[r2SCAN+rVV10] monoclinic NbWSe3Te (space group Pm), P substitutional on Se (site 4 of 6), 8.33% P: DOS within ~0.4 eV of E_F = 0.384 states/eV per atom
[LDA] trigonal Ti4In2CN (space group P-3m1): DOS within ~0.4 eV of E_F = 0.421 states/eV per atom
[GFN1-xTB (tight binding)] Ge7Si (space group R3), Sb substituting for Ge (site 2 of 3), 1 in 28: DOS within ~0.4 eV of E_F = 0.235 states/eV per atom
[r2SCAN+rVV10] NbSnS4 (space group P2/m): DOS within ~0.4 eV of E_F = 0.339 states/eV per atom
[GGA-PBE] cubic VNiSi (space group F-43m) (remark: doubtful): DOS within ~0.4 eV of E_F = 0.985 states/eV per atom, spin polarisation in the vicinity of the Fermi level = 66.37 %
[LDA] tetragonal SRO (space group I4/mcm), N substitutional on O (6-fold site), 16.7% N: DOS within ~0.4 eV of E_F = 0.522 states/eV per atom, net spin magnetic moment per cell = 0.016 μB, largest local spin magnetic moment μ_spin = 0.004 μB, spin polarisation in the vicinity of the Fermi level = -17.50 %
[LDA] cubic Mg3Ni20B6 (space group Fm-3m) (remark: doubtful): DOS within ~0.4 eV of E_F = 0.720 states/eV per atom
[GGA-PBEsol] hexagonal MgBi (space group P-6m2), Au substitutional on Bi, under +1% of biaxial strain in the (0001) plane, 1 in 18: DOS within ~0.4 eV of E_F = 0.517 states/eV per atom